* the reaction H2* + O* → OH* + H* on Ru(0001): rev-vdW-DF2 (remark: this method missed its lab check) barrier height from the separately adsorbed reactants 1.13 eV
* a C dangling bond (backed by three Si) with added H near the interface of SiO2 on 4H-SiC(11-20), 0.9 Å into the 4H-SiC from interface 1: r2SCAN (remark: one site in one model; a lower structure may be missing; the same calculation in HSE06 missed its lab check) binding energy (positive if bound) relative to interstitial H 6.8 Å into the 4H-SiC (Fermi level at the VBM of 4H-SiC) 3.11 eV, binding energy (positive if bound) relative to interstitial H 6.8 Å into the 4H-SiC (Fermi level at mid-gap of 4H-SiC) 4.41 eV, binding energy (positive if bound) relative to interstitial H 6.8 Å into the 4H-SiC (Fermi level at the CBM of 4H-SiC) 2.19 eV
* second transition state in the aqueous cleavage of the Si-O bond of SiF3-OSO2OH (a cluster model of SiO2 in sulfuric acid) by water, 3 further explicit waters, in pure water, associative path; at this point: H transfer: ωB97M-V/SMD//B3LYP-D4 Si-O Wiberg bond order (bond to the leaving group) 0.62, IAO charge on the central Si atom 2.03 e, net atomic charge of the leaving O from IAO population analysis -0.95 e
* the aqueous cleavage of the Al-O bond of [Al(OH)3-OSi(OH)3]⁻ (a cluster model of a silicate of Al) by HF2⁻, 3 further explicit waters, etchant at 1 mol/L, a path on which the metal first binds the new group: LC-ωPBE-D3(BJ)/SMD//B3LYP-D4 (remark: this method missed its lab check; continuum solvation is poor at so high a charge; includes the metal's uptake of water; the metal may hold too few waters; forms with a further bridge, which can be much lower, were left out) ΔG(separated reactants → product complex) at 25 °C 4.6 kJ mol⁻¹